Simulation summary

compound  space group  system  method  remark  ⁶⁹Ga isotropic hyperfine coupling [MHz]  ⁶⁹Ga anisotropic hyperfine parameter b (A∥ = a + 2b) [MHz]
wurtzite GaN  P63mc  B on Ga's site next to Mn on Ga's site, charge +2, spin 1, about Cs symmetry, nucleus: Ga with 4 N at 1.93 to 2.02 Å, 3.2 Å from the atom with the most spin, mean of 2 alike  PBEsol on HSE06 geometries  the isotropic part lacks core polarization  21.1  1.91